Calculated properties

1. Cl-terminated (-111) surface of monoclinic HfO2 with 9.2 Cl atoms per nm², top Hf atom (originally bonded to 4 O and 3 Cl) carrying 1 CH3COO (the surface has 1 Cl fewer), surface unit cell of 1.31 nm²: r2SCAN+rVV10 (remark: includes the strain of a crowded layer) Bader net atomic charge (NAC) of Hf 2.56 e, net Bader charge of all ligands -0.69 e, displacement of the Hf atom toward the vacuum 2.67 Å, bond length from the Hf atom to its nearest bonded surface atom 2.07 Å, number of surface atoms still bonded to the Hf atom 2